compound  space group  theory  calculated smallest direct gap [eV]
MnSiO3  R-3  r2SCAN  3.586